{"compound": "InGaZnO₄ (amorphous, low density, 5.24 g/cm³)", "system": "O atom (neighbours Ga at 1.83 Å (which has 4 O), Ga at 1.89 Å (5 O), Ga at 1.95 Å (5 O)), defect-free quenched configuration #1, spectral broadening 1 eV, measured ZnO peak used as the energy calibration standard", "method": "LAK with a full core hole on r2SCAN geometries", "remark": "such values missed their lab check; a learned potential made the glass", "O K-edge onset energy (σ = 0.25 Mb) [eV]": 532.86, "O K-edge absorption centroid position in the 528–548 eV window [eV]": 539.20, "O K-edge XANES peak energy (peak 1 of 3) [eV]": 535.1, "hν at the 2nd of 3 O K-edge absorption maxima [eV]": 539.4, "O K-edge absorption peak energy (3rd of 3 peaks) [eV]": 541.6}